DFT results

According to HSE06 on r2SCAN geometries, a Zn atom (bonded to 4 O at 1.89 to 2.06 Å) in low-density amorphous InGaZnO4 (5.53 g/cm³) (no defects, quench #3) (remark: such values missed their lab check; a learned potential made the glass) has a quadrupole coupling C_Q of ⁶⁷Zn of -27.6 MHz.